SrPdSi in P213; r2SCAN meta-GGA; density 5.31 g/cm³; energy above competing phases -59 meV/atom; cohesive energy 4.33 eV/atom; states at Fermi level 0.20 per eV per atom
Sm3NbO7 in Cmcm; r2SCAN meta-GGA; density 7.16 g/cm³; energy above competing phases 12 meV/atom
orthorhombic La3BiO6 in Ibca; r2SCAN meta-GGA; density 6.63 g/cm³; energy above competing phases 56 meV/atom; cohesive energy 6.17 eV/atom
monoclinic Hf3Te4 in C2/m; DFT-LDA; density 9.98 g/cm³; energy above competing phases 25 meV/atom; states at Fermi level 0.46 per eV per atom